Computed values

monoclinic intermetallic Hf4Pt2In5 in P2/m, no. 10; r2SCAN meta-GGA; elongation of the Wulff shape 1.12; degree of flatness of the equilibrium particle shape 1.14; percentage area of the main crystallographic form in the equilibrium habit 17.5 %; ⟨γ⟩_Wulff 1.27 J m⁻²; nanoparticle formation energy (size 5 nm) -0.347 eV/atom; equilibrium crystal shape (ECS) sphericity Ψ 0.93
Gd2Co2In in Cmmm; r2SCAN meta-GGA; elongation of the Wulff shape 1.04; degree of flatness of the equilibrium particle shape 1.14; percentage area of the main crystallographic form in the equilibrium habit 29 %; ⟨γ⟩_Wulff 1.212 J m⁻²; nanoparticle formation energy (size 5 nm) -0.094 eV/atom; equilibrium crystal shape (ECS) sphericity Ψ 0.95
trigonal Sb4AsTe7 in P-3m1, no. 164; r2SCAN+rVV10; elongation of the Wulff shape 1; degree of flatness of the equilibrium particle shape 1.755; percentage area of the main crystallographic form in the equilibrium habit 38 %; ⟨γ⟩_Wulff 0.27 J m⁻²; nanoparticle formation energy (size 5 nm) 0.011 eV/atom; equilibrium crystal shape (ECS) sphericity Ψ 0.88
KRuO4 in I41/a; r2SCAN meta-GGA; elongation of the Wulff shape 1; degree of flatness of the equilibrium particle shape 1.13; ⟨γ⟩_Wulff 0.214 J m⁻²; nanoparticle formation energy (size 5 nm) -1.197 eV/atom; equilibrium crystal shape (ECS) sphericity Ψ 0.93
rhombohedral barium nitride Ba2N in R-3m, no. 166; r2SCAN+rVV10; elongation of the Wulff shape 1; degree of flatness of the equilibrium particle shape 1.006; ⟨γ⟩_Wulff 0.35 J m⁻²; nanoparticle formation energy (size 5 nm) -0.536 eV/atom
tetragonal intermetallic Mg2ZrTl in P4/mmm, no. 123; r2SCAN meta-GGA; elongation of the Wulff shape 1; degree of flatness of the equilibrium particle shape 1.1; ⟨γ⟩_Wulff 1.24 J m⁻²; nanoparticle formation energy (size 5 nm) 0.062 eV/atom; equilibrium crystal shape (ECS) sphericity Ψ 0.95
orthorhombic strontium iron oxide Sr2Fe2O5 in Pbam, no. 55; r2SCAN+rVV10; elongation of the Wulff shape 1.12; degree of flatness of the equilibrium particle shape 1.06; ⟨γ⟩_Wulff 1.249 J m⁻²; nanoparticle formation energy (size 5 nm) -2.316 eV/atom; equilibrium crystal shape (ECS) sphericity Ψ 0.93
tetragonal intermetallic Ba2Zn3Ga5 in P-4m2, no. 115; r2SCAN+rVV10; elongation of the Wulff shape 1.04; degree of flatness of the equilibrium particle shape 1; ⟨γ⟩_Wulff 0.90 J m⁻²; nanoparticle formation energy (size 5 nm) -0.257 eV/atom; equilibrium crystal shape (ECS) sphericity Ψ 0.95
tetragonal intermetallic Hf4ZnIn10Al in P4mm, no. 99; r2SCAN+rVV10; elongation of the Wulff shape 1; degree of flatness of the equilibrium particle shape 1.08; ⟨γ⟩_Wulff 1.19 J m⁻²; nanoparticle formation energy (size 5 nm) 0.000 eV/atom; equilibrium crystal shape (ECS) sphericity Ψ 0.93; area fraction of {001} facets in the Wulff shape 12 %
cubic intermetallic TaMnCo4 in F-43m, no. 216; r2SCAN meta-GGA; elongation of the Wulff shape 1; degree of flatness of the equilibrium particle shape 1; ⟨γ⟩_Wulff 2.707 J m⁻²; nanoparticle formation energy (size 5 nm) 0.098 eV/atom; equilibrium crystal shape (ECS) sphericity Ψ 0.99
Ni3(AsO4)2 in Cmce; r2SCAN meta-GGA; elongation of the Wulff shape 1.02; degree of flatness of the equilibrium particle shape 1.05; percentage area of the main crystallographic form in the equilibrium habit 31 %; ⟨γ⟩_Wulff 1.173 J m⁻²; nanoparticle formation energy (size 5 nm) -1.222 eV/atom; equilibrium crystal shape (ECS) sphericity Ψ 0.96
rhombohedral indium selenide In3Se2 in R-3m, no. 166; r2SCAN+rVV10; elongation of the Wulff shape 1; degree of flatness of the equilibrium particle shape 1.32; percentage area of the main crystallographic form in the equilibrium habit 35 %; ⟨γ⟩_Wulff 0.38 J m⁻²; nanoparticle formation energy (size 5 nm) -0.401 eV/atom; equilibrium crystal shape (ECS) sphericity Ψ 0.93
monoclinic lithium tantalum nitride Li2Ta3N5 in C2/m, no. 12; r2SCAN meta-GGA; elongation of the Wulff shape 1.06; degree of flatness of the equilibrium particle shape 1.01; percentage area of the main crystallographic form in the equilibrium habit 22 %; ⟨γ⟩_Wulff 1.31 J m⁻²; nanoparticle formation energy (size 5 nm) -1.186 eV/atom; equilibrium crystal shape (ECS) sphericity Ψ 0.87
monoclinic bismuth scandium telluride BiSc3Te2 in C2/m, no. 12; r2SCAN+rVV10; elongation of the Wulff shape 1; degree of flatness of the equilibrium particle shape 1; percentage area of the main crystallographic form in the equilibrium habit 67 %; ⟨γ⟩_Wulff 0.59 J m⁻²; nanoparticle formation energy (size 5 nm) -1.016 eV/atom; equilibrium crystal shape (ECS) sphericity Ψ 0.81
thortveitite-type In2Si2O7; r2SCAN meta-GGA; elongation of the Wulff shape 1.12; degree of flatness of the equilibrium particle shape 1.28; percentage area of the main crystallographic form in the equilibrium habit 51 %; ⟨γ⟩_Wulff 1.19 J m⁻²; nanoparticle formation energy (size 5 nm) -2.393 eV/atom; equilibrium crystal shape (ECS) sphericity Ψ 0.903
trigonal Bi4GeSe7 in P-3m1, no. 164; r2SCAN+rVV10; elongation of the Wulff shape 1; degree of flatness of the equilibrium particle shape 2.72; percentage area of the main crystallographic form in the equilibrium habit 51 %; ⟨γ⟩_Wulff 0.28 J m⁻²; nanoparticle formation energy (size 5 nm) -0.312 eV/atom; equilibrium crystal shape (ECS) sphericity Ψ 0.769